Computed values

InTeI (P21/c) by r2SCAN meta-GGA -> theoretical Kane energy of the transition across the least direct gap 0.00 eV
tungstic oxide (P4/nmm) by r2SCAN+D4 -> theoretical Kane energy of the transition across the least direct gap 0.00 eV
Mo2Sb3O9(BO3) (P1) by r2SCAN meta-GGA -> theoretical Kane energy of the transition across the least direct gap 0.06 eV
magnesium thioindate (P-3m1) by r2SCAN meta-GGA -> theoretical Kane energy of the transition across the least direct gap 1.08 eV, theoretical height of the onset of absorption above the band gap 0.59 eV
MgCdSn2P4 (Pc) by r2SCAN meta-GGA -> theoretical Kane energy of the transition across the least direct gap 3.40 eV, theoretical height of the onset of absorption above the band gap 0.11 eV
K2Na3LiSb2 (P-4m2), gap: HSE06, wavelength: 589, thickness: 500 by r2SCAN meta-GGA -> theoretical Kane energy of the transition across the least direct gap 9.44 eV
Li4SrP2 (R-3m) by r2SCAN+rVV10 -> theoretical Kane energy of the transition across the least direct gap 0.37 eV, theoretical height of the onset of absorption above the band gap 1.10 eV
BaHgO2 (P6_322) by r2SCAN meta-GGA -> theoretical Kane energy of the transition across the least direct gap 0.01 eV
CsAuBr2Cl (I4/mmm) by r2SCAN+rVV10 -> theoretical Kane energy of the transition across the least direct gap 3.42 eV
CaSnS2 (P4/nmm) by r2SCAN meta-GGA -> theoretical Kane energy of the transition across the least direct gap 2.21 eV, theoretical height of the onset of absorption above the band gap 0.02 eV
Ba4N2IBr (R-3m) by r2SCAN+rVV10 -> theoretical Kane energy of the transition across the least direct gap 0.01 eV
Li3Au2I5 (C222_1), gap: HSE06, wavelength: 589, thickness: 500 by r2SCAN+rVV10 -> theoretical Kane energy of the transition across the least direct gap 0.00 eV
CsMoAsO6 (P43) by r2SCAN meta-GGA -> theoretical Kane energy of the transition across the least direct gap 0.22 eV
Cu2MoSe4 (I-42m) by r2SCAN+rVV10 -> theoretical Kane energy of the transition across the least direct gap 0.38 eV
NaInTe2 (I4/mcm) by r2SCAN+rVV10 -> theoretical Kane energy of the transition across the least direct gap 0.00 eV
In2(BF4)F (Pnnm) by r2SCAN meta-GGA -> theoretical Kane energy of the transition across the least direct gap 2.07 eV
Ba2HfSbO6 (R3m) by r2SCAN meta-GGA -> theoretical Kane energy of the transition across the least direct gap 1.34 eV
Sr3SiI2 (Immm) by r2SCAN+rVV10 -> theoretical Kane energy of the transition across the least direct gap 0.28 eV, theoretical height of the onset of absorption above the band gap 0.29 eV
vacancy-ordered double perovskite rubidium hexabromoplatinate(IV) by r2SCAN+rVV10 -> theoretical Kane energy of the transition across the least direct gap 0.00 eV, theoretical height of the onset of absorption above the band gap 0.66 eV
delafossite CuGaO2 (R-3m), gap: HSE06, wavelength: 290, thickness: 500 by r2SCAN+rVV10 -> theoretical Kane energy of the transition across the least direct gap 0.00 eV
Li3NbS4 (P-43m) by r2SCAN meta-GGA -> theoretical Kane energy of the transition across the least direct gap 0.00 eV
Sr2Cd2P2Te (R-3m) by r2SCAN+rVV10 -> theoretical Kane energy of the transition across the least direct gap 0.00 eV, theoretical height of the onset of absorption above the band gap 0.29 eV
hexagonal barium titanium oxide by r2SCAN meta-GGA -> theoretical Kane energy of the transition across the least direct gap 0.00 eV
Na3TlF6 (R3), gap: HSE06, wavelength: 589, thickness: 500 by r2SCAN+rVV10 -> theoretical Kane energy of the transition across the least direct gap 0.05 eV
GaSn2Br5 (Pbcn) by r2SCAN+rVV10 -> theoretical Kane energy of the transition across the least direct gap 0.00 eV
Ag3B6O10I (R3m), gap: HSE06, wavelength: 532, thickness: 500 by r2SCAN meta-GGA -> theoretical Kane energy of the transition across the least direct gap 1.14 eV